First-principles data

Compound & Case & Theory & Remark & Segregation energy from a substitutional site in bulk NiAl (negative if bound) (most stable site) [eV] \\
\hline
Ta substituting for Ni at the Σ5 (310)[001] symmetric tilt grain boundary in CsCl-type NiAl & one solute atom per 0.78 nm² & RPBE & not checked against measurements & -1.83 \\